Computed values

| compound | symmetry | method | mean atomic volume [A^3/atom] |
|---|---|---|---|
| Y3ScP4 | R-3m | r2SCAN | 22 |
| Li2AgF6 | P-1 | r2SCAN | 13 |
| Zr(CO3)2 | Pbcn, #60 | r²SCAN+rVV10 | 14 |
| Mo9Ge | P-1, #2 | r2SCAN | 15 |
| PdGeAs2 | Cc | r²SCAN+rVV10 | 19 |
| HoMnPS | P4/nmm | r²SCAN+rVV10 | 21 |
| NaCdBi | P4/nmm, #129 | r²SCAN+rVV10 | 28 |
| Li26AgBi9 | P31m, #157 | r²SCAN+rVV10 | 19 |